First-principles data

compound  case  method  remark  ETS relative to the separated reactants [eV]  inhibitor-induced shift in transition-state energy (inhibited minus uninhibited surface, each at its best site) [eV]
amorphous SiO2 with 4.1 OH/nm²  reaction Ru(PhEt)(Et-chd) → Ru(PhEt)* + Et-chd (Ru(PhEt)(Et-chd) = (1-ethyl-1,4-cyclohexadiene)(ethylbenzene)ruthenium) at a full inhibitor layer of trimethoxy(propyl)silane (bound by Si(nPr)(OMe)3 + H* → SiC5H13O2* + CH4O; 2.8 per nm²), 1.45 nm² surface unit cell  HSE06-D3(BJ)//r2SCAN+rVV10  not checked against measurements; from a constrained structure, not a true saddle; one patch of a glass that a learned potential made; the slab has a lower form  5.51  5.15